First-principles data

MoHfSi2C4 in P3m1, ε_biax = +1% in the (0001) plane | PBEsol | lowest zone-center optical phonon frequency (negative if imaginary) 36.60 1/cm
ZrSrSb in I4/mmm | PBEsol | mean density of states in a window of roughly ±0.2 eV centred on EF 0.917 states/eV per atom | isotropic shear modulus μ (Hill approximation) 28.85 GPa | modulus of elasticity (Hill average) 71.92 GPa | c11 80.20 GPa | c12 47.08 GPa | c13 27.78 GPa
Zn2Pb2Se3Te in C2 | PBEsol | ΔEf -0.38 eV/atom
ZrHf2CN2 in I4mm | r²SCAN | lattice constant a 3.234 Å | lattice parameter c 13.83 Å | crystal density 11.21 g/cm³ | ⟨dNN⟩ 2.269 Å
Co4Mn3Ge2 in P-3m1 | r²SCAN | calculated energy gap 0.00 eV
NiMo in Pmma, in the MoIr lattice | HSE06 | mean density of states in a window of roughly ±0.2 eV centred on EF 0.646 states/eV per atom | mean Fermi velocity ⟨vF⟩ 4.013 10⁵ m/s
WYN3 in Pm | PET-MAD-S 1.6 (machine-learned potential) | isotropic shear modulus μ (Hill approximation) 52.81 GPa | modulus of elasticity (Hill average) 137.9 GPa | polycrystalline Poisson's ratio ν (Hill average) 0.305 | polycrystalline longitudinal sound velocity 5.259 km s⁻¹ | shear sound speed (polycrystalline) 2.783 km s⁻¹ | Debye temperature (elastic) 372.8 K
Au2Mg2Ba in I4/mmm | HSE06 | c33 66.80 GPa | c44 20.68 GPa | polycrystalline Poisson's ratio ν (Hill average) 0.314 | polycrystalline longitudinal sound velocity 3.066 km s⁻¹ | shear sound speed (polycrystalline) 1.597 km s⁻¹ | Debye temperature (elastic) 180.4 K
wurtzite CdS in P6_3mc, ε_biax = +4.5% in the (0001) plane | r²SCAN | energy difference ΔE with respect to the unstrained lattice 27.26 meV atom⁻¹ | mean in-plane stress σ∥ (positive = tensile) 3.800 GPa
ZnCdTl2F6 in Fm-3m, in the Cs2CdZnF6 lattice | PET-MAD-S 1.6 (machine-learned potential) (remark: without LO-TO splitting) | ω_max(Γ) 454 1/cm
Cd2Zn2SeTe3 in P-4m2 | LDA | reciprocal of the direction-averaged inverse hole effective mass 0.145 m_0 | isotropic shear modulus μ (Hill approximation) 19.64 GPa | modulus of elasticity (Hill average) 52.47 GPa | c11 84.68 GPa | c12 29.61 GPa
Ga3Ni2Co in P4/mmm, under an applied pressure of 2 GPa | PBEsol | mean density of states in a window of roughly ±0.2 eV centred on EF 0.545 states/eV per atom
SiO2 in Ibam, [100] axis strained uniaxially by -1.2% | DD-RSH-CAM | calculated energy gap 10.84 eV [measured: unstrained SiO2 (quartz, P3121): band gap 9.0 eV (approximate)]
B2 MgAu, ε_biax = +0.75% in the (001) plane | r²SCAN | crystal density 10.46 g/cm³ | ⟨dNN⟩ 2.836 Å | shortest Au–X distance (X in the first shell) 2.836 Å | distance from Au to its farthest first-shell neighbor 2.836 Å | perpendicular strain ε⊥ along the (001) normal -1.178 %
SnMgPd in F-43m | HSE03 | compression modulus 83 GPa
RuV2NbN4 in P3m1 | PBEsol (remark: doubtful) | phonon-induced electrical resistivity parallel to the basal plane at room temperature 101.7 uOhm cm | c-axis electron-phonon resistivity at room temperature 399.0 uOhm cm | electron-phonon mass enhancement parameter λ 1.425 | electronic mean free path ℓ at room temperature 1.104 nm
Mg2Ge2P3Bi in C2 | r2SCAN+SOC | electron band mass 0.20 m_0
WSnS4 in P2/m | BEEF-vdW | lowest zone-center optical phonon frequency (negative if imaginary) -52.14 1/cm
ordered Al0.4Ga0.6N in Imm2 | PBEsol | compression modulus 194 GPa
AuCa3N in Pm-3m, [001] axis strained uniaxially by -1.2% | optB88-vdW | lowest zone-center optical phonon frequency (negative if imaginary) 74.06 1/cm
CuPdO2 in R-3m | TM | V/N 11.1 Å^3/atom
CrTa3 in Pm-3n, in the Mo3Cr lattice | r²SCAN | mean density of states in a window of roughly ±0.2 eV centred on EF 0.695 states/eV per atom | spin polarization near the Fermi level -19.25 %
Ga2InMn2 in Cmmm | HSE06 (remark: not the ground state; doubtful: it relaxed to a cell whose proportions differ from the given one's by over 8%) | V/N 18.2 Å^3/atom
InPt2Mg in P4/mmm | PET-OMat-S (machine-learned potential) | isotropic shear modulus μ (Hill approximation) 50.98 GPa | modulus of elasticity (Hill average) 135.8 GPa | c11 184.1 GPa | c12 94.11 GPa | c13 117.1 GPa | c33 188.6 GPa